compound & symmetry & case & theory & remark & result \\
\hline
alpha-quartz SiO$_2$ & P3$_2$21, trigonal & carbon–sodium complex (C$_{O}$–Na$_{i}$), charge -1, atom: O with 1 Si at 1.55 Å and 1 Na at 2.17 Å, 1.8 Å from the defect & r2SCAN ΔSCF & such values missed their lab check & O 1s XPS chemical shift relative to the defect-free host -4.33 eV; initial-state O 1s binding-energy shift with respect to the pristine crystal -3.89 eV; screening contribution to the O 1s binding-energy shift with respect to the pristine crystal -0.44 eV \\
amorphous InGaZnO4 (cooled at 270 K/ps) & - & Zn atom (bonded to 4 O; 2.57 Å from the defect) at interstitial H (charge +1; as a hydroxyl; nearest metals Zn at 2.4 Å, Zn at 2.5 Å, Zn at 2.6 Å, Ga at 2.6 Å and In at 2.6 Å) & r2SCAN meta-GGA & such values missed their lab check; a learned potential made the glass & ⁶⁷Zn quadrupole coupling constant (C_Q) -17.0 MHz; EFG asymmetry parameter η 0.71 \\
amorphous In-Ga mixed oxide with a molar In-to-Ga ratio of 1:1 & - & O atom (neighbours Ga at 1.93 Å (which has 4 O), In at 2.08 Å (5 O), In at 2.22 Å (6 O), In at 2.32 Å (6 O); 2.05 Å from the defect) at an O vacancy (charge +2; the missing O was bonded to 4 In; nearest metals In at 2.1 Å, In at 2.2 Å, In at 2.5 Å, In at 2.7 Å and Ga at 3.7 Å), spectrum broadened by 1 eV, photon energies calibrated using the experimental ZnO peak & r2SCAN with half a core hole & such values missed their lab check; a learned potential made the glass & O K-edge absorption onset at a cross section of 0.25 Mb 531.93 eV; center of gravity of the O K-edge absorption from 528 to 548 eV 538.64 eV; 1st peak energy in O K-XANES (of 3 peaks) 534.8 eV; energy of the 2nd of 3 peaks in the O K-edge XANES 537.5 eV; oxygen K-edge NEXAFS peak position (3rd peak out of 3) 545.5 eV \\
aqueous-phase hydrolysis of the Si-O linkage by H$_3$O⁺ in the Si(OH)$_3$-OSi(OH)$_3$ cluster representing SiO$_2$ & - & 1 further explicit water, etchant at 1 mol/L, associative path & ωB97M-V/SMD//B3LYP-D4 & this method missed its lab check; in ωB97M-V/SMD it lies below a neighboring minimum, so is no barrier from that side; with so few waters the separated reactants lie too high, so the etchant seems too reactive & free energy of TS1 (Si–O formation with H transfer) relative to the isolated reactants at 25 °C 71.2 kJ mol⁻¹ \\